We ran HSE06-D3(BJ)//r2SCAN+rVV10 on the ligand transfer F* + SiCl2(CH3)2 → Cl* + SiFCl(CH3)2, which hands Cl to a top Zn atom (originally bonded to 5 F) on ZnF$_{2}$(110) facet (simulation cell with a 1.65 nm² cross-section parallel to the surface) (remark: not checked against measurements) and found that its energy of the most stable bound state found, relative to the separated reactants is -1.86 eV and its reaction energy from the strongest-bound state located to the separated products is 1.19 eV.
We ran ωB97M-V//r2SCAN+rVV10 on the ligand transfer F* + Sn(acac)2 → acac* + SnF(acac), which hands acac to a top Al atom (originally bonded to 5 F) on glassy AlF$_{3}$ (simulation cell with a 1.39 nm² cross-section parallel to the surface) (remark: not checked against measurements; one site of one small amorphous model) and found that its energy of the most stable bound state found, relative to the separated reactants is -3.05 eV and its reaction energy from the strongest-bound state located to the separated products is 2.40 eV.